Computed values

[SevenNet-l3i5 (machine-learned potential)] PdPtSi (I-4m2) (remark: doubtful): shear modulus (Hill average) = 36.58 GPa, Young's modulus (Hill average) = 103.6 GPa, elastic constant C11 = 265.5 GPa, elastic constant C12 = 175.8 GPa, elastic constant C44 = 31.90 GPa, Poisson's ratio (Hill average) = 0.416
[PET-OMAD-S (machine-learned potential)] Sn3Ge2Si (P3m1): shear modulus (Hill average) = 25.11 GPa, Young's modulus (Hill average) = 64.84 GPa, elastic constant C11 = 90.13 GPa, elastic constant C12 = 34.54 GPa, elastic constant C13 = 30.33 GPa, elastic constant C33 = 94.78 GPa
[SevenNet-l3i5 (machine-learned potential)] PtPd5La9 (P1): shear modulus (Hill average) = 4.34 GPa, Young's modulus (Hill average) = 12.62 GPa, highest zone-centre vibration of the computed cell = 112.1 cm⁻¹, energy of mixing from La3Pt2 and La3Pd2 in the R-3 structure = -1.425 meV/atom, Poisson's ratio (Hill average) = 0.453, longitudinal speed of sound in a polycrystal = 2.558 km/s
[MACE-MPA-0 (machine-learned potential)] Cu3InO2 (P2): shear modulus (Hill average) = 7.74 GPa, Young's modulus (Hill average) = 22.17 GPa
[rigid-ion Morse (force field)] MgZnGeO4 (Imma): shear modulus (Hill average) = 87.95 GPa, Young's modulus (Hill average) = 226.3 GPa, highest zone-centre vibration of the computed cell = 883.5 cm⁻¹, Poisson's ratio (Hill average) = 0.286, longitudinal speed of sound in a polycrystal = 7.473 km/s, transverse speed of sound in a polycrystal = 4.089 km/s
[EAM (force field)] PtCo2Fe (Pmmm): shear modulus (Hill average) = 47.57 GPa, Young's modulus (Hill average) = 131.1 GPa, Poisson's ratio (Hill average) = 0.378, longitudinal speed of sound in a polycrystal = 4.325 km/s, transverse speed of sound in a polycrystal = 1.916 km/s, elastic Debye temperature = 282.6 K
[MACE-MPA-0 (machine-learned potential)] ZnMgO2 (P-4m2): shear modulus (Hill average) = 43.75 GPa, Young's modulus (Hill average) = 117.0 GPa, elastic constant C11 = 206.8 GPa, elastic constant C12 = 60.45 GPa, elastic constant C13 = 105.4 GPa, elastic constant C33 = 131.4 GPa
[MACE-MPA-0 (machine-learned potential)] MoRuNi (C2/m): shear modulus (Hill average) = 63.87 GPa, Young's modulus (Hill average) = 175.2 GPa, Poisson's ratio (Hill average) = 0.371, longitudinal speed of sound in a polycrystal = 5.449 km/s, transverse speed of sound in a polycrystal = 2.467 km/s, elastic Debye temperature = 347.9 K
[SevenNet-l3i5 (machine-learned potential)] RuRhO4 (P21/c): shear modulus (Hill average) = 79.69 GPa, Young's modulus (Hill average) = 215.9 GPa, Poisson's ratio (Hill average) = 0.354
[MACE-MPA-0 (machine-learned potential)] Zr4Hf2C3N3 (C2/m): shear modulus (Hill average) = 145.9 GPa, Young's modulus (Hill average) = 364.0 GPa, highest zone-centre vibration of the computed cell = 664.2 cm⁻¹, energy of mixing from Zr2CN and Hf2CN in the C2/m structure = 7.484 meV/atom
[PET-OMAD-S (machine-learned potential)] SnPt3PdTi4Si3 (R3m): shear modulus (Hill average) = 64.24 GPa, Young's modulus (Hill average) = 169.8 GPa, highest zone-centre vibration of the computed cell = 357.5 cm⁻¹, energy of mixing from Ti4PdPt3Sn4 and Ti4PdPt3Si4 in the P-43m structure = 17.15 meV/atom, Poisson's ratio (Hill average) = 0.321, longitudinal speed of sound in a polycrystal = 5.292 km/s
[PET-OMat-S (machine-learned potential)] Al3Mo3Si2Ge (C2): shear modulus (Hill average) = 101.2 GPa, Young's modulus (Hill average) = 252.2 GPa, highest zone-centre vibration of the computed cell = 393.0 cm⁻¹, energy of mixing from MoAlGe and MoAlSi in the P3212 structure = 2.609 meV/atom, Poisson's ratio (Hill average) = 0.246, longitudinal speed of sound in a polycrystal = 6.928 km/s
[PET-OMat-S (machine-learned potential)] SrBaC4N4S4 (C2): shear modulus (Hill average) = 11.11 GPa, Young's modulus (Hill average) = 28.11 GPa, highest zone-centre vibration of the computed cell = 2079 cm⁻¹, energy of mixing from BaC2N2S2 and SrC2N2S2 in the C2/c structure = 1.070 meV/atom, Poisson's ratio (Hill average) = 0.265, longitudinal speed of sound in a polycrystal = 3.715 km/s
[PBE] In3Sb2P (I-4m2) (remark: doubtful): shear modulus (Hill average) = 16.58 GPa, Young's modulus (Hill average) = 43.96 GPa, elastic constant C11 = 60.84 GPa, elastic constant C12 = 34.40 GPa, elastic constant C13 = 32.17 GPa, elastic constant C33 = 60.01 GPa
[PET-OMat-S (machine-learned potential)] WZrO4 (Pc): shear modulus (Hill average) = 95.31 GPa, Young's modulus (Hill average) = 248.7 GPa, highest zone-centre vibration of the computed cell = 726.9 cm⁻¹, Poisson's ratio (Hill average) = 0.305, longitudinal speed of sound in a polycrystal = 6.541 km/s, transverse speed of sound in a polycrystal = 3.466 km/s
[PET-OMAD-S (machine-learned potential)] WTaHf6C8 (I4/mmm): shear modulus (Hill average) = 167.0 GPa, Young's modulus (Hill average) = 410.3 GPa, highest zone-centre vibration of the computed cell = 685.4 cm⁻¹, energy of mixing from Hf3TaC4 and Hf3WC4 in the P4/mmm structure = -1.894 meV/atom